Computed values

Task: estimate the r²SCAN result for Ti3Sn [Pm-3m] (+0.8% biaxial strain in the (001) plane).
Answer: mean Fermi velocity 1.861 10⁵ m/s, energy relative to the unstrained cell 0.746 meV/atom and mean in-plane stress, positive in tension 0.701 GPa

Task: estimate the AM05 result for MoPt3 [Pm-3m] (-1.5% biaxial strain in the (001) plane) (remark: doubtful).
Answer: mean Fermi velocity 2.871 10⁵ m/s, energy relative to the unstrained cell 5.836 meV/atom and mean in-plane stress, positive in tension -4.741 GPa

Q: What does GGA-PBEsol give for TbPdC2 [Amm2]?
A: The mean Fermi velocity is 0.690 10⁵ m/s, the spin polarisation near the Fermi level is -88.78 % and the largest spin moment on one atom is 5.740 μB.

Q: What does DFT-LDA give for Np [P4/nmm] (remark: doubtful)?
A: The mean Fermi velocity is 2.086 10⁵ m/s.